the breaking of the Ge-Si bond in a cluster model of SiGe, Ge(SiH3)2F-SiH3, on reaction with F⁻ in the aqueous phase (3 further explicit waters, etchant at 1 mol/L, direct path with no adduct) was studied in ωB97M-V/C-PCM//B3LYP-D4 (remark: this method missed its lab check; the change with temperature is unreliable; ωB97M-V's barriers for Ge and SiGe are far above those from measured etch rates), where its log10(k_Eyring/s⁻¹) per bond at 80 °C with 1 mol/L etchant equals -9.2.

Within HSE06 on r²SCAN geometries, an O atom (bonded to 1 In and 2 Ga; 2.84 Å from the defect) at an O vacancy (charge 0; the missing O was bonded to 2 In and 1 Ga; nearest metals In at 1.4 Å, Ga at 1.7 Å, In at 2.2 Å, Ga at 3.7 Å and Ga at 3.7 Å) in amorphous InGaZnO4 (remark: such values missed their lab check; a learned potential made the glass) is found to have a ¹⁷O quadrupole coupling C_Q (eQV_zz/h) of 7.20 MHz.

Within r2SCAN, V substituting for Si at the C-core basal-plane 30° Shockley partial in SiC (P63mc, #186) (4H polytype, Burgers vector 1/3⟨1-100⟩, line along ⟨11-20⟩, glide plane (0001), core structure: glide set, with its core atoms paired along the line, one defect per 12.3 Å of line) (remark: not checked against measurements) is found to have a core-site defect level (+1/0) above bulk E_v of 0.61 eV, a core-site defect level (0/-1) above bulk E_v of 1.42 eV, a Fermi level above the bulk VBM at which the defect in the bulk changes between charge states +1 and 0 of 0.98 eV and a Fermi level above the bulk VBM at which the defect in the bulk changes between charge states 0 and -1 of 1.76 eV.

A vacancy of O next to a vacancy of Sn in α-SnO (P4/nmm) (charge 0, atom: Sn with 4 O at 2.09 to 2.32 Å, 3.8 Å from the defect) was studied in r²SCAN ΔSCF (remark: such values missed their lab check, which had only other elements), where its Sn 3d core-electron binding energy shift (ΔCEBE) relative to the pristine lattice equals -0.23 eV, its initial-state Sn 3d binding-energy shift with respect to the pristine crystal equals -0.25 eV and its ΔE_B(Sn 3d) due to final-state effects (vs. the pristine host) equals 0.02 eV.

Within transition-state theory on r²SCAN+rVV10, MoO2Cl2 adsorbed on a full inhibitor layer of 2,2,6,6-tetramethyl-3,5-heptanedione (enol) (bound by Hthd + NH2* → C11H19O2* + NH3; 1.7 per nm²), less one molecule per cell, on a-Si3N4 with an areal density of 4.3 per nm² for NH2 and 4.3 per nm² for NH (1.16 nm² cell) (remark: not checked against measurements; one patch of a glass that a learned potential made; the reference layer relaxed to a lower form; the slab has a lower form; with estimated vibrations) is found to have an activation energy of non-dissociative desorption at 400 °C (Arrhenius) of 1.09 eV, a base-10 logarithm of the Arrhenius A factor for non-dissociative desorption in s⁻¹ at 400 °C of 17.4, a log10 of the molecular desorption rate constant in s⁻¹ at 250 °C of 6.8, a log10 of the molecular desorption rate constant in s⁻¹ at 400 °C of 9.2 and a log10 of the molecular desorption rate constant in s⁻¹ at 550 °C of 10.6.

An O atom (bonded to 1 In and 3 Zn; 3.04 Å from the defect) at an O vacancy holding one H (charge +1; as H on metal; the missing O was bonded to 1 In, 1 Ga and 1 Zn; nearest metals Ga at 1.8 Å, Zn at 2.0 Å, In at 2.5 Å, Zn at 3.3 Å and In at 3.8 Å) in a-InGaZnO (In:Ga:Zn = 5:1:6) was studied in HSE06 on r²SCAN geometries (remark: such values missed their lab check; a learned potential made the glass), where its ¹⁷O quadrupole coupling C_Q (eQV_zz/h) equals 1.47 MHz.

An F atom (bonded to 3 Ru of the surface; one of 2 alike) of the adsorbed product of the step WF5* → WF4* + F* (earlier: WF6 dissociates at its bond to F) on adsorbate-free Ru(0001) (coverage 0.99 per nm²) was studied in RPBE ΔSCF on r²SCAN+rVV10 geometries (remark: not checked against measurements; the product may have lower forms), where its ΔBE(F 1s) vs. F bonded to W in WF6(g) (adsorbate-free surface work function Φ added) equals -5.11 eV.

Within one-shot HSE06 on r²SCAN+rVV10 orbitals and geometries, a freestanding (100)-oriented antipolar Pbca ZrO2 thin film with a thickness of 6 cation layers (indexed on a 10.1 × 5.3 × 5.1 Å cell, with 1 × (O replaced by 2 Cl) on each face per 27 Å² cell) (remark: not checked against measurements; the k-mesh can miss a band edge) is found to have a VBM depth below the mean vacuum level of the two faces of 8.49 eV, an E_vac − E_CBM averaged over both faces of 4.24 eV and a computed band gap E_g (counting any surface states) of 4.2 eV.